When C7H13CoN12 (P-1) is calculated with r²SCAN+rVV10, the m_h* (2° from a) is 13 m_0.
We ran r²SCAN+rVV10 on monoclinic AsSeTe (#12) and found that its elastic tensor component C11 is 38.1 GPa, its elastic tensor component C12 is 10.6 GPa, its elastic tensor component C13 is 20.4 GPa, its elastic tensor component C22 is 76.5 GPa, its elastic tensor component C23 is 18.6 GPa and its elastic tensor component C33 is 59.4 GPa.
We ran r2SCAN on trigonal Ir12Si7Zr2 (#147) and found that its number of 4d electrons per zirconium atom in filled states is 2.9, its normalized first moment of the occupied Zr 4d projected density of states about E_F is -3.19 eV, its number of 5d electrons per iridium atom in filled states is 8.1, its normalized first moment of the occupied Ir 5d projected density of states about E_F is -3.83 eV, its number of 3p electrons per silicon atom in filled states is 2.8 and its normalized first moment of the occupied Si 3p projected density of states about E_F is -5.32 eV.
When K2ZnO2 (Ibam) is calculated with r2SCAN, the mean net atomic charge of K from Bader analysis is 0.81 e, the mean net atomic charge of Zn from Bader analysis is 1.16 e and the mean net atomic charge of O from Bader analysis is -1.38 e.
When rhombohedral AuCa3Zn8 (#160) is calculated with r2SCAN, the cell volume per atom is 18.1 Å^3/atom.
We ran r²SCAN+rVV10 on SrPa2S6 (P-31m) and found that its d_NN(Pa–S) is 2.64 Å and its d_NN(Sr–S) is 3.02 Å.
We ran r2SCAN on monoclinic Ge5Ir2La5 (#12) and found that its ΔE_f is -0.87 eV atom⁻¹.
When YbOBr (P4/nmm) is calculated with r²SCAN+rVV10, the Pugh's ductility index (B/G) is 1.47, the longitudinal sound velocity v_L is 3.26 km s⁻¹, the speed of sound (transverse waves) is 1.95 km s⁻¹, the mean sound velocity v_m is 2.16 km s⁻¹, the θ_Debye is 239 K and the minimum lattice thermal conductivity is 0.55 W/m-K.